DFT results

We ran r2SCAN with semicore states on a Zn atom (bonded to 4 O at 1.86 to 2.12 Å) in a-InGaZnO4 at a low density of 5.24 g/cm³ (pristine structure from quench run 3) (remark: such values missed their lab check; a learned potential made the glass) and found that its zinc-67 quadrupolar coupling C_Q is 25.9 MHz.
When a Zn atom (bonded to 4 O; 2.36 Å from the defect) at interstitial H (charge +1; as a hydroxyl; nearest metals Zn at 2.4 Å, Zn at 2.5 Å, Zn at 2.5 Å, Zn at 2.5 Å and In at 2.6 Å) in non-crystalline In-Zn oxide of metal composition In:Zn = 1:3 is calculated with r²SCAN (remark: such values missed their lab check; a learned potential made the glass), the zinc-67 quadrupolar coupling C_Q is -25.2 MHz and the ηQ is 0.54.
When a Zn atom (bonded to 4 O; 3.73 Å from the defect) (the lower in coupling of 2 such) at an O vacancy holding one H (charge +1; as H on metal; the missing O was bonded to 4 Zn; nearest metals Zn at 2.0 Å, Zn at 2.0 Å, Zn at 2.0 Å, Zn at 3.0 Å and Zn at 3.4 Å) in amorphous In-Ga-Zn oxide (In:Ga:Zn = 1:1:4) is calculated with LAK on r2SCAN geometries (remark: such values missed their lab check; a learned potential made the glass), the zinc-67 quadrupolar coupling C_Q is -32.1 MHz.
When a Zn atom (bonded to 4 O at 1.95 to 2.08 Å) in amorphous In-Ga-Zn oxide (In:Ga:Zn = 3:1:2) (defect-free, quenched sample 7) is calculated with LAK on r2SCAN geometries (remark: such values missed their lab check; a learned potential made the glass; the sign means little, as η is near 1), the zinc-67 quadrupolar coupling C_Q is -12.1 MHz.
When a Zn atom (bonded to 4 O at 1.91 to 1.99 Å) in non-crystalline In-Zn oxide of metal composition In:Zn = 1:1 (pristine structure from quench run 4) is calculated with r²SCAN (remark: such values missed their lab check; a learned potential made the glass; the sign means little, as η is near 1), the zinc-67 quadrupolar coupling C_Q is 10.8 MHz and the ηQ is 0.90.
We ran LAK on r2SCAN geometries on a Zn atom (bonded to 4 O; 2.48 Å from the defect) at interstitial H (charge -1; as a hydroxyl; nearest metals Zn at 2.4 Å, Zn at 2.5 Å, In at 2.5 Å, Zn at 2.5 Å and In at 2.9 Å) in amorphous mixed oxide of indium, gallium and zinc in the atomic proportions 5:1:6 (remark: such values missed their lab check; a learned potential made the glass; metals trap two of the electrons, and in HSE06 such forms are almost never as stable as charge +1; includes a lasting rearrangement of the glass) and found that its zinc-67 quadrupolar coupling C_Q is -17.0 MHz.
When a Zn atom (bonded to 5 O; 3.62 Å from the defect) at an O vacancy holding one H (charge +1; as H on metal; the missing O was bonded to 1 In, 1 Ga and 2 Zn; nearest metals Ga at 1.9 Å, Zn at 2.0 Å, Zn at 2.4 Å, In at 2.8 Å and Zn at 3.6 Å) in amorphous mixed oxide of indium, gallium and zinc in the atomic proportions 1:3:6 is calculated with HSE06 on r2SCAN geometries (remark: such values missed their lab check; a learned potential made the glass), the zinc-67 quadrupolar coupling C_Q is 17.3 MHz.
When a Zn atom (bonded to 4 O; 3.77 Å from the defect) at an O vacancy holding one H (charge -1; as H on metal; the missing O was bonded to 1 In and 2 Zn; nearest metals Zn at 1.8 Å, Zn at 2.0 Å, In at 2.2 Å, In at 3.2 Å and Zn at 3.3 Å) in non-crystalline In-Zn oxide of metal composition In:Zn = 1:2 is calculated with LAK on r2SCAN geometries (remark: such values missed their lab check; a learned potential made the glass; it may ionize in a larger cell; metals trap two of the electrons, and in HSE06 such forms are almost never as stable as charge +1), the zinc-67 quadrupolar coupling C_Q is 18.5 MHz.
We ran LAK on r2SCAN geometries on a Zn atom (neighbours O at 1.91, 1.92 and 1.94 Å; nearest metal Zn at 2.99 Å; 2.37 Å from the defect) at an O vacancy (charge +2; the missing O was bonded to 4 Zn; nearest metals Zn at 2.0 Å, Zn at 2.4 Å, Zn at 2.4 Å, Zn at 2.5 Å and Zn at 3.2 Å) in non-crystalline In-Zn oxide of metal composition In:Zn = 1:5 (remark: such values missed their lab check; a learned potential made the glass; includes a lasting rearrangement of the glass) and found that its zinc-67 quadrupolar coupling C_Q is 53.0 MHz and its ηQ is 0.10.
When a Zn atom (bonded to 4 O; 2.35 Å from the defect) at interstitial H (charge -1; as a hydroxyl; nearest metals Ga at 2.3 Å, Zn at 2.4 Å, Ga at 2.7 Å, Ga at 2.8 Å and Zn at 2.9 Å) in non-crystalline Ga-Zn oxide of metal composition Ga:Zn = 1:2 is calculated with HSE06 on r2SCAN geometries (remark: such values missed their lab check; a learned potential made the glass; metals trap two of the electrons, and in HSE06 such forms are almost never as stable as charge +1), the zinc-67 quadrupolar coupling C_Q is -17.9 MHz.
When a Zn atom (bonded to 4 O; 3.71 Å from the defect) at an O vacancy (charge +2; the missing O was bonded to 2 Ga and 2 Zn; nearest metals Ga at 2.5 Å, Zn at 2.6 Å, Zn at 3.0 Å, Ga at 3.1 Å and Zn at 3.1 Å) in non-crystalline Ga-Zn oxide of metal composition Ga:Zn = 1:1 is calculated with HSE06 on r2SCAN geometries (remark: such values missed their lab check; a learned potential made the glass), the zinc-67 quadrupolar coupling C_Q is -17.0 MHz.
When a Zn atom (bonded to 4 O at 1.98 to 2.04 Å) in amorphous In-Ga-Zn oxide (In:Ga:Zn = 5:1:3) (defect-free, quenched sample 3) is calculated with r²SCAN (remark: such values missed their lab check; a learned potential made the glass), the zinc-67 quadrupolar coupling C_Q is 24.7 MHz and the ηQ is 0.50.